an As dangling bond (backed by two Ga and one In) with added F near the interface of Al2O3 on In0.5Ga0.5As(110), 0.6 Å into the In0.5Ga0.5As from interface 1, the upper (110) face of In0.5Ga0.5As against Al2O3 by DFT-r2SCAN (remark: one site in one model; one charge is only metastable; a lower structure may be missing; the passivant doesn't stay bonded at the defect; the defect moves or rebonds away from this site; the same calculation in HSE06 missed its lab check) => thermodynamic charge transition level ε(0/-1) referenced to the In0.5Ga0.5As valence band maximum -0.10 eV, thermodynamic charge transition level ε(0/-2) referenced to the In0.5Ga0.5As valence band maximum -0.20 eV, thermodynamic charge transition level ε(-1/-2) referenced to the In0.5Ga0.5As valence band maximum -0.31 eV